r2SCAN+SOC gives SrAuP (Cmcm) a volume per atom of 23.0 Å3/atom. PBEsol predicts that Si2C3 (I-4m2) has a computed smallest valence-to-conduction band gap at the same k-point of 1.442 eV. r2SCAN gives Y4ZrSc3P4 (C2/m) a density ρ of 4.674 g cm⁻³, a mean distance to the closest neighbouring atom of 2.864 Å, a unit-cell edge length a of 5.720 Å, a cell length b of 15.33 Å, a lattice parameter c of 5.720 Å and a lattice angle β of the conventional cell of 90.09 °. LDA predicts that Hg4S2SeTe (Amm2) has a volume per atom of 27.6 Å3/atom. r2SCAN gives Al4NP2Sb (P-4m2) ((110) biaxial strain, ε = +0.8%) a computed smallest valence-to-conduction band gap at the same k-point of 0.499 eV. vdW-DF-cx gives TaSi5C6 (P3m1) a computed band-gap energy of 0.00 eV. r2SCAN gives BaPtZnAl2 (I4mm) a phonon-induced electrical resistivity parallel to the basal plane at 300 K of 34.81 uOhm cm, a ρph(300 K) along c of 69.60 uOhm cm, an EPC constant λ of 1.006 and an electronic mean free path ℓ at 300 K of 3.428 nm. r2SCAN+SOC gives SrAgAuGe2 (I-4m2) (remark: doubtful: it includes the strain energy of another functional's geometry) a ΔEf of -0.45 eV per atom. MACE-MPA-0 (machine-learned potential) predicts that Y4SbP2Se (P2/m) has a lowest optical-branch frequency at the BZ center (negative for an imaginary mode) of 82.04 cm-1. PBEsol+D3(BJ) gives Pb2CGe (R3m) a DOS within ~0.2 eV of EF of 0.235 states/eV per atom. PBEsol gives fluorite-type PtSn2 (Fm-3m) (-1.2% biaxial strain in the (110) plane) a computed band-gap energy of 0.00 eV. r2SCAN+D3(BJ)-ATM gives MgCdSi2S6 (R3) an electron effective mass m* of 0.52 m₀. PET-OMat-S (machine-learned potential) predicts that Tl3PS3 (R3m) has a Hill-averaged shear modulus GH of 4.62 GPa, a VRH Young's modulus of 12.48 GPa, a stiffness matrix element C11 of 21.15 GPa, a stiffness matrix element C12 of 9.79 GPa, a stiffness matrix element C13 of 10.01 GPa and a stiffness matrix element C33 of 23.77 GPa. HSE06+D3(BJ) predicts that ScInS3 (Cmc21) has a volume per atom of 22.3 Å3/atom. SevenNet-0 (machine-learned potential) gives MgSc2ZrO6 (R3) a volume per atom of 12.0 Å3/atom. PET-OMat-S (machine-learned potential) gives Ga3NPSb (P3m1) (remark: without LO-TO splitting) a highest phonon wavenumber at q = 0 (without LO–TO splitting) of 516 cm-1.